Computed values

The point defect $\mathrm{Ga_{Al}}$ (site 1 of 5) in Al$_{7}$AuSr$_{2}$ (No. 99) (1/28 substitution) was studied in LDA, where its density of states within about 0.4 eV of the Fermi level equals 0.306 states/eV per atom.
Within r²SCAN, Ta2NbWS8 (P-6m2) is found to have a density of states within about 0.4 eV of the Fermi level of 0.483 states/eV per atom.
Within rVV10, Pt$_{2}$SnS$_{2}$Se$_{4}$ (No. 12) (remark: doubtful: the average over energy may be far from the value at the Fermi level itself, and can even change the other way) is found to have a density of states within about 0.4 eV of the Fermi level of 0.166 states/eV per atom.
Within HSE12s, a neutral Zr-on-Hf antisite in ScHfZr2 (P4/mmm) (32-atom cell) is found to have a density of states within about 0.4 eV of the Fermi level of 1.150 states/eV per atom.
Within PBEsol, the point defect $\mathrm{Ga_{Rh}}^{0}$ in Ga$_{3}$RhLa (No. 107) (25-atom simulation cell) is found to have a density of states within about 0.4 eV of the Fermi level of 0.498 states/eV per atom.
Within PBEsol, the point defect $\mathrm{Y_{Rh}}^{0}$ in AuRh$_{3}$Y$_{2}$ (No. 166) (24-atom simulation cell) is found to have a density of states within about 0.4 eV of the Fermi level of 0.774 states/eV per atom.
GaRh$_{5}$Mg$_{2}$B$_{2}$ (No. 127) was studied in r2SCAN+D3(BJ)-ATM, where its density of states within about 0.4 eV of the Fermi level equals 0.263 states/eV per atom.
Within vdW-DF-C09, a neutral Ba interstitial in BaAu3Si (I4mm) (25-atom cell) is found to have a density of states within about 0.4 eV of the Fermi level of 0.378 states/eV per atom.
Within r²SCAN, the point defect $\mathrm{Ga_{Al}}$ in AlMo$_{2}$Ti (No. 216) (1/16 substitution) is found to have a density of states within about 0.4 eV of the Fermi level of 0.862 states/eV per atom.
Within optB86b-vdW, CuAg$_{5}$Mg$_{2}$ (No. 55) is found to have a density of states within about 0.4 eV of the Fermi level of 0.290 states/eV per atom.
The point defect $\mathrm{Li_{Zn}}$ (next to 4 Ta and 8 Zn) in Zn$_{2}$CuTa (No. 99) (1/16 substitution) was studied in PBEsol, where its density of states within about 0.4 eV of the Fermi level equals 0.436 states/eV per atom.
Within HSE03, the point defect $\mathrm{Pb_{Mo}}$ (next to 2 Cu, 8 Mo and 4 Ru) in CuRuMo$_{2}$ (No. 99) (1/16 substitution) is found to have a density of states within about 0.4 eV of the Fermi level of 0.721 states/eV per atom.